Q: What does r²SCAN give for an orthorhombic intermetallic Ta7Mo5(201) slab (Cmmm)?
A: The vacuum work function is 4.71 eV.

Task: estimate the r²SCAN result for an orthorhombic hafnium nickel arsenide Hf3Ni4As4(011) slab (Immm) (spin-paired calculation).
Answer: vacuum work function 4.08 eV

Task: estimate the r²SCAN result for a hexagonal BSi3V5(0001) slab (P6_3/mcm).
Answer: vacuum work function 3.70 eV

Q: What does r²SCAN give for a hexagonal niobium rhenium silicide NbReSi(10-10) slab (P-62m)?
A: The vacuum work function is 4.49 eV.

Task: estimate the r2SCAN+rVV10 result for a monoclinic intermetallic Ba4Pt(001) slab (P2/m).
Answer: vacuum work function 2.48 eV

Q: What does r2SCAN+rVV10 give for a cubic intermetallic Sc2OsRh(331) slab (Fm-3m)?
A: The vacuum work function is 3.97 eV.

Q: What does r2SCAN+rVV10 give for the (10-11) surface of NiAs-type AlAs (P63/mmc)?
A: The vacuum work function is 5.04 eV.

Q: What does r²SCAN give for a monoclinic AsInTe3(102) slab (P2_1/c)?
A: The vacuum work function is 5.19 eV.